DFT results

Compound & Space group & Case & Functional & Computed band gap [eV] \\
\hline
CoNiZr2 & Amm2 & -2% [001] uniaxial strain & TPSS & 0.0 \\
Se8Sn3W & P3m1 & - & MS2 & 0.0 \\
C6H11NO2 & Pna21 & pressure: 2 GPa & M06-SX & 6.9 \\
CoRu2Si & F-43m & cell parameters taken from Fe2CoSi & HSE06 & 0.0 \\
NiPrRhSbSn & P4/nmm & - & PBEsol+SOC & 0.0 \\
MoS4Te2W2 & Cm & -2% [010] uniaxial strain & HSE06+D3(BJ) & 1.3 \\
Cs2O3W & P-62c & - & HSEsol & 3.4 \\
ordered Bi2Se0.5S0.5 & P-3m1 & - & HSE06 & 0.0 \\
Co2GeSiTi2 & Pm & Pm-ordered, unlike-pair fraction 58% & HSE06 & 0.0 \\
IrNi3Cu4 & Cmm2 & - & PBEsol & 0.0 \\
Cu2Ni7 & P-31m & pressure: 8 GPa & r²SCAN & 0.0 \\
BaNi2Sn2Sr & Cm & (001) biaxial strain, ε = -0.75% & LDA & 0.0 \\